Calculated properties

Compound & Space group & System & Theory & Remark & Result \\
\hline
NiCoHfSi₃ & No. 160 & - & GGA-PBEsol & - & DOS within ~0.4 eV of EF 0.392 states/eV per atom \\
fergusonite yttrium niobate & - & K_Y center, 1 out of 4 & GGA-PBEsol & - & substitution energy 9.94 eV \\
BiMnO3 & Pnma & (100) surface, 8.4 Å film & HISS & - & maximum site-projected spin moment 3.542 Bohr magnetons \\
PdNi & - & (11-20) film, about 8 Å thick, with Ru for the outermost Pd & GGA-PBEsol & - & calculated E_gap 0.00 eV \\
Ba₃Si₂As₄ & No. 15 & (001) slab, 12.9 Å thin film & r²SCAN & - & electron affinity 2.77 eV \\
BiK₃As₆Se₁₂ & No. 147 & neutral V_Se center (4-fold site), supercell of 44 atoms & HISS & - & calculated largest energy gap near the Fermi level 2.076 eV; calculated HOMO-LUMO gap 2.076 eV \\
Bi₂ScSbSe₆ & No. 8 & 2D sheet, 1 layer thick & r²SCAN & doubtful & electron affinity 4.75 eV \\
PdSi2P3 & Imm2 & neutral Si interstitial, 30-atom cell, from the pure elements & N12 & doubtful: it includes the strain energy of another functional's geometry & formation energy E_f 1.74 eV \\
AlGa₂Sr₂ & No. 12 & Ge_Ga center (9-fold site), 1 out of 12 & r²SCAN & - & DOS within ~0.4 eV of EF 0.432 states/eV per atom \\
VIn₂MgO₆ & No. 146 & neutral v_In center (site 2 of 2), supercell of 40 atoms & r2SCAN+D3(BJ)-ATM & doubtful: the cell's symmetry or starting geometry may have kept it from a lower structure & DOS within ~0.4 eV of EF 0.114 states/eV per atom; spin polarisation in the vicinity of the Fermi level 72.86 % \\
ordered Mg₀.₂₅Zn₀.₇₅O & No. 26 & N_O center (site 1 of 4), 6.25% N-doped & r²SCAN & - & lattice parameter a 3.230 Å; b lattice parameter 11.31 Å; unit-cell parameter c 5.226 Å; avg. dopant–NN distance (4 neighbors) 2.002 Å; change in average atomic volume 0.659 % \\
AlIn₂P₃ & No. 6 & Si_Al center (site 2 of 2), 1 out of 4 & PET-OMAD-S (machine-learned potential) & - & substitution energy 1.06 eV \\
Zr₄AsN₂S & No. 187 & (112̄0) slab, 8.4 Å thin film & vdW-DF2 & doubtful: it includes the strain energy of another functional's geometry & surface energy σ 1.42 J m⁻² \\
ordered SnS₀.₅Se₁.₅ & No. 31 & 2D sheet, 1 layer thick & LDA & - & calculated minimum direct band gap 0.944 eV \\
AuAsTe & - & (010) film, about 8 Å thick (on the ordered crystal's own axes) & HSE & - & vacuum work function 4.57 eV \\
Sn2S3Te & - & neutral Sn vacancy (next to 5 S and 1 Te) in a sheet, 36-atom cell, from the pure elements & PET-OMat-S (machine-learned potential) & - & formation energy E_f 1.88 eV \\